Simulation summary

Compound; Symmetry; System; Method; Remark; Result
tetragonal Pd3ZrSc2; No. 123; -; MACE-MPA-0 (machine-learned potential); -; "modulus of rigidity (Hill average) 28.73 GPa; Young's modulus E in the Hill approximation 79.21 GPa; elastic stiffness coefficient c11 128.7 GPa; elastic stiffness coefficient c12 86.09 GPa; elastic stiffness coefficient c13 103.2 GPa; elastic stiffness coefficient c33 149.3 GPa"
cubic AgSeF6; No. 225; on the lattice of AgTeF6; PBEsol; without LO-TO splitting; maximum zone-center phonon frequency (no LO-TO splitting) 435 cm⁻¹
Ba8Ni3Pt; R-3m; -; HSE06; -; average volume per atom 44.5 Å³/atom
tetragonal PoAlGaTe4; No. 82; -; r2SCAN+D4; -; average volume per atom 32.6 Å³/atom